First-principles data

When RuRhPd (P4/nmm) is calculated with r²SCAN, the unscreened plasma energy of free electrons is 6.75 eV, the least unscreened plasma energy over polarisations is 4.68 eV, the lowest plasmon is 9.31 eV, the plasmonic quality −ε1/ε2 at 633 nm is 1.1, the sunlight absorbed by an opaque piece is 18 % and the daylight through a 10 nm film is 11 %.
When Pd$_4$Cu$_3$Au (Pmma, #51) is calculated with r²SCAN, the unscreened plasma energy of free electrons is 4.91 eV, the least unscreened plasma energy over polarisations is 4.34 eV, the plasmonic quality −ε1/ε2 at 633 nm is 0.44, the sunlight absorbed by an opaque piece is 34 %, the daylight through a 10 nm film is 27 % and the width of hyperbolic range is 0.00 eV.